crystal	symmetry	system	theory	computed energy gap [eV]	expt.
zinc-blende ZnS	F-43m, no. 216	uniaxial strain ∥ [111]: +1.5%, transverse dimensions constant	GW (G₀W₀@PBE)	3.28	unstrained ZnS (β, zincblende, F-43m): band gap 3.84 eV